Computed values

Formula; Symmetry; Case; Functional; Remark; Result
C1 Si1 Ta3; No. 63; -; DFT (r2SCAN); -; bulk modulus 256 GPa
Pt2GaGeSe8; C2/m; neutral Se vacancy; r²SCAN+D4; -; change of the net moment by a vacancy 0.00 μB
Cl12 Sc2 Sn3; No. 6; -; r²SCAN+rVV10; -; "shear modulus 6 GPa; Young's modulus 16 GPa"
Cs1 S5 Se4; No. 2; -; r²SCAN+rVV10; -; formation energy -0.21 eV/atom
N1 O1 Zr4; No. 109; -; DFT (r2SCAN); -; "density 6.81 g/cm³; energy above competing phases 20 meV/atom; cohesive energy 6.73 eV/atom; states at Fermi level 0.40 per eV per atom"
F4 V1; No. 53; -; r²SCAN+U+rVV10; -; barrier to sliding 3.06 meV/Å²
CoRu; Pmma; (001) surface; RPBE; -; surface energy 2.32 J/m2
Cr1 Ge1 O6 Sr2; No. 225; -; r²SCAN+U; -; magnetic moment 0.00 μB/atom
Cs4 F9 Gd2 H3 Na2; No. 221; (210) face; DFT (r2SCAN); -; surface energy 0.38 J/m2
Al1 Ca1 Gd1 O4; No. 107; H_i; DFT (r2SCAN); -; "binding energy of one added H atom -2.47 eV; volume that one added H atom takes up 4.2 Å³; change of the cell's net moment with one H atom added 1 μB"
Sr4HfTi3O12; I41/a; -; hybrid DFT (HSE06); -; magnetic moment 0.00 μB/atom
Cd2 O7 Ta2; No. 227; -; r²SCAN+U; -; magnetic moment 0.00 μB/atom
Cu1 I2 La1 O1; No. 11; V_Cu⁰; DFT (r2SCAN); -; change of the net moment by a vacancy 0.00 μB
Al2 Ni5 Pd1; No. 123; -; DFT (r2SCAN); -; formation energy -0.43 eV/atom
Cs1 S3 Se1; No. 5; -; hybrid DFT (HSE06); -; calculated least direct gap 2.34 eV
Ba1 La1 N3 Si1; No. 64; -; DFT (r2SCAN); -; bulk modulus 120 GPa
InMo3SeS2; Pm; -; r²SCAN+rVV10; -; "density 6.26 g/cm³; energy above competing phases 45 meV/atom; cohesive energy 4.78 eV/atom"
Rh5Cd2SiB2; Pmmm; -; DFT (r2SCAN); -; volume 13.2 Å³/atom
Al32 Ge4 Na5; No. 99; -; r²SCAN+rVV10; -; "density 2.89 g/cm³; energy above competing phases 25 meV/atom; cohesive energy 3.51 eV/atom; states at Fermi level 0.34 per eV per atom"
Er6 Pd2 Ru1; No. 189; -; DFT (r2SCAN); -; volume 23.7 Å³/atom
CuGaTeSe; I212121; -; r²SCAN+rVV10; -; "shear modulus 29 GPa; Young's modulus 77 GPa"
Li7AlNb2O10; P-1; -; DFT (r2SCAN); -; bulk modulus 109 GPa
Ge1 Li2 Pd4 Si1; No. 123; (112) face; DFT (r2SCAN); on (112), C next to Pd, O to Li and Si; "barrier to splitting gaseous CO2 in r2SCAN 0.06 eV; barrier to splitting adsorbed CO2 in r2SCAN 0.59 eV; transition-state energy for splitting CO2 in r2SCAN 0.06 eV"
roquesite (CuInS2); -; (111) face; DFT (r2SCAN); may be polar; surface energy 0.63 J/m2